First-principles data

WC-type niobium nitride (space group P-6m2, hexagonal) was studied in DFT (r2SCAN), where its density of states within about 0.4 eV of the Fermi level equals 0.126 states/eV per atom.
Within r²SCAN+rVV10, PdPt2TeS4Se (space group P1) is found to have a density of states within about 0.4 eV of the Fermi level of 0.263 states/eV per atom.
V<sub>5</sub>NbC<sub>2</sub>N<sub>4</sub> (space group Amm2, orthorhombic) (on the lattice of Ta5NbC2N4) was studied in r²SCAN+SOC, where its density of states within about 0.4 eV of the Fermi level equals 0.402 states/eV per atom.
NiPt<sub>2</sub>Au<sub>9</sub> (space group C2/m, monoclinic) (+1.5% biaxial strain in the (001) plane) was studied in DFT (r2SCAN), where its density of states within about 0.4 eV of the Fermi level equals 0.518 states/eV per atom, its energy relative to the unstrained cell equals 3.449 meV/atom and its mean in-plane stress, positive in tension equals 2.204 GPa.
CrIr2Zn (space group Cmmm) was studied in optB86b-vdW, where its density of states within about 0.4 eV of the Fermi level equals 0.742 states/eV per atom.
In the lab, unstrained PtMn (tetragonal, P4/mmm) shows an ordered moment of 4.3 μB (for Mn, 290 K). Within LDA (VWN), L10 PtMn (+0.75% biaxial strain in the (110) plane) is found to have a density of states within about 0.4 eV of the Fermi level of 0.627 states/eV per atom and a largest spin moment on one atom of 3.571 μB.
NbF4 (space group I4/mmm) was studied in r²SCAN+D3(BJ), where its density of states within about 0.4 eV of the Fermi level equals 0.500 states/eV per atom.
HfZrTiN3 (space group P63mc) was studied in HISS, where its density of states within about 0.4 eV of the Fermi level equals 0.236 states/eV per atom.